Computed values

Calculations on a surface Ni atom (bonded to 9 Ni, and to C of the adsorbate; 0.1 Å above the adsorbate-free surface's top heavy atom; one of 4 alike) beside the adsorbed product of the step CoCp(CO)2 → Co(C5H5)(CO)* + CO* on clean Ni(111) (adsorbed at an areal density of 1.20/nm²) with PBEsol ΔSCF on r2SCAN+rVV10 geometries (remark: its lab check passed, but had no case like this; its calibration, in a metal, may not carry over; the product may have lower forms; about the mean of a spin-split line) yield a Ni 2p3/2 binding energy (referenced to the Fermi level, calibrated to one measured line) of 852.15 eV.
With r2SCAN+rVV10, we obtain for a shorted capacitor of polar (Pca21) ZrO2 (001) between IrAl(110) electrodes (8 cation planes thick, CsCl-type IrAl strained to fit the film, abrupt single-domain model, polarization counted from cubic fluorite, polarized from bottom to top, with one O moved from the film's outermost layer into the electrode at the bottom interface, one per 80 Å², neutral cell) (remark: not checked against measurements; an electrode reconstructed) an excess Bader electron count due to the defect, summed over the bottom electrode's own atoms of -0.30, a ΔN_e (Bader, defect to top electrode's own atoms) of -0.04, a net Bader charge of the moved O of -1.40 e and an insertion depth of the moved O relative to the first metal plane of the electrode of 0.65 angstrom.
Calculations on gaseous Al(vinyl)Cl (name: chloro(vinyl)aluminium) with binary-encounter-Bethe (BEB) theory on G0W0 levels//ωB97X-D3(BJ) (remark: not checked against measurements) yield a k_iz (Maxwellian, T_e = 2 eV) of 5e-16 m³/s, a k_iz (Maxwellian, T_e = 3 eV) of 3.5e-15 m³/s, a k_iz (Maxwellian, T_e = 5 eV) of 2e-14 m³/s and a k_iz (Maxwellian, T_e = 10 eV) of 9.6e-14 m³/s.
Calculations on a surface O atom (bonded to H and 3 La; donating an H bond to O; 0.4 Å above the adsorbate-free surface's top heavy atom) beside reacted HCOOH (split into CHO2 (on La) and H (on O)) on clean (0001) surface of hexagonal La2O3 (adsorbed at an areal density of 0.83/nm²) with r2SCAN ΔSCF on r2SCAN+rVV10 geometries (remark: its lab check passed, but had no case like this; the substrate's O line converged slowly; other products may be lower) yield an initial-state contribution to the substrate-referenced oxygen 1s binding-energy shift of 1.26 eV.
With r²SCAN, we obtain for Fe replacing In near the interface of an amorphous HfO2 layer on amorphous In2O3 (a-In2O3 side of interface 1, d = 3.0 Å) (remark: one site in one model; one charge is only metastable; the glass itself may hold the carrier) an ε(+1/0) − E_VBM, a-In2O3 of 1.21 eV.
Calculations on the nearest metal to an H on metal at interstitial H (charge -1) in non-crystalline Ga2O3 with HSE06 ΔSCF on r2SCAN geometries (remark: not checked against measurements; a learned potential made the glass; without the cell's charged background, about 0.2 eV higher per unit of positive charge; some sites aren't minima in HSE06; some sites include a lasting rearrangement of the glass; most sites probably have a lower form) yield a site-averaged Ga 2p CLS (33 Ga sites, site BE minus mean Ga BE in the defect-free film) of -0.41 eV, a lowest Ga 2p binding energy shift among 33 Ga sites with respect to the Ga average in the defect-free film of -0.92 eV, a highest gallium 2p binding-energy shift among the 33 sites occupied by gallium, with that element's mean in the defect-free film taken as zero of 0.11 eV, a relative Ga 2p binding energy (Ga mean in the defect-free film set to zero), mean across the 18 sites with 3 O + 1 H coordination of -0.34 eV, a relative Ga 2p binding energy (Ga mean in the defect-free film set to zero), mean across the 12 sites with 4 O + 1 H coordination of -0.50 eV and a relative Ga 2p binding energy (Ga mean in the defect-free film set to zero), mean across the 3 sites with 5 O + 1 H coordination of -0.55 eV.
Calculations on a surface Zn atom (bonded to 2 O and F, and to 2 F of the adsorbate; 2.5 Å below the adsorbate-free surface's top heavy atom) beside reacted NF3 (split into NO (with O from the slab, with no bond to the surface) and 3 × F (on Zn)) on fluorinated wurtzite ZnO(10-10) with 11.9 F per nm² (adsorbed at an areal density of 0.75/nm²) with r2SCAN+rVV10 (remark: the surface is metastable, as it has a lower form; other products may be lower) yield a Zn–O bond length of 2.00 angstrom, a Zn–F bond length of 2.11 angstrom, a shortest Zn–F bond length to the adsorbate of 1.98 angstrom and a longest surface–adsorbate Zn–F bond of 2.10 angstrom.
Calculations on the gas-phase reaction SiBr4 + HN(CH3)2 → SiBr3N(CH3)2 + HBr with CCSD(T)//ωB97X-D3(BJ) yield an enthalpy change of the reaction at 298 K of -2.4 kJ/mol.